crystal  symmetry  case  theory  adsorption energy of hydrogen from HSE06 with the D4 dispersion correction [eV]
Nb4Ta4Ti(110) surface  #139  -  the study of adsorption in HSE06+D4 (starting from r2SCAN's structures)  -1.18
Hf  Im-3m  (100) surface  the study of adsorption in HSE06+D4 (starting from r2SCAN's structures)  -0.99